Simulation summary

r²SCAN+rVV10 predicts that Zr$_3$IrAu$_2$Zn$_3$ (P$\bar{6}$2m, no. 189) has a theoretical band gap E$_g$ of 0.0 eV.
HSE gives TaNbSb$_2$O$_{10}$ (Amm2, no. 38) a mean atomic volume of 17 Å³ per atom.
r²SCAN predicts that Ga2AlN2As (P3m1) has a near-Fermi-level density of states (DOS, window half-width ≈ 0.4 eV) of 0.097 states/eV per atom.
GGA-PBEsol gives Hf2Bi (I4/mmm) a near-Fermi-level density of states (DOS, window half-width ≈ 0.2 eV) of 0.856 states/eV per atom.
PET-OMAD-S (machine-learned potential) predicts that La$_2$YAlN (P4/mmm, no. 123) has a Voigt–Reuss–Hill shear modulus of 31.97 GPa, an E$_{Hill}$ of 83.17 GPa, a max. Γ phonon freq. (computed cell) of 305.7 cm⁻¹, a VRH Poisson's ratio of 0.301, a longitudinal sound velocity v$_l$ (polycrystalline) of 4.502 km s⁻¹ and an isotropic aggregate V$_S$ of 2.402 km s⁻¹.
optPBE-vdW predicts that InGe$_2$SbSe$_5$ (P3m1, no. 156) has a mean atomic volume of 27 Å³ per atom.
DFT-LDA gives CaMg2Sb2 (P-3m1) (at 8 GPa) (remark: without LO-TO splitting) a highest optical phonon frequency at Γ of 290 cm⁻¹.
r²SCAN predicts that PtPdCu6 (P4/mmm) (on the lattice of PtNiCu6) has a near-Fermi-level density of states (DOS, window half-width ≈ 0.2 eV) of 0.378 states/eV per atom.
GGA-PBEsol predicts that Pt$_5$InAl$_4$ (P4/mmm, no. 123) (remark: without LO-TO splitting) has a highest optical phonon frequency at Γ of 357 cm⁻¹.
r²SCAN gives LaRu2Ga2B (P4/mmm) a calculated density of 8.226 g/cm3, a mean distance to the closest neighbouring atom of 2.374 angstrom, a length of lattice vector a of 4.197 angstrom, a cell length c of 5.630 angstrom and an average of the 2 shortest interatomic distances from the La site of 2.815 angstrom.
r²SCAN gives Sc4As3Se (Pm-3m) a mean atomic volume of 20 Å³ per atom.
PET-OMAD-S (machine-learned potential) gives Al$_5$P$_4$Sb (Imm2, no. 44) (cell parameters taken from Ga$_5$P$_4$Sb) (remark: without LO-TO splitting) a highest optical phonon frequency at Γ of 443 cm⁻¹.
HSE06+D3(BJ) gives ZrTi$_2$S$_5$Se (P3m1, no. 156) a c$_{33}$ of 63.06 GPa, a c$_{44}$ of 20.76 GPa and a VRH Poisson's ratio of 0.196.
r²SCAN predicts that LiCdSBr (P3m1, no. 156) has an electron band mass of 0.23 m₀.
SCAN predicts that HgCdSSe (P6$_3$mc, no. 186) has a mean atomic volume of 27 Å³ per atom.
HSE predicts that SrAg$_2$GaSn (C2, no. 5) has a theoretical band gap E$_g$ of 0.0 eV.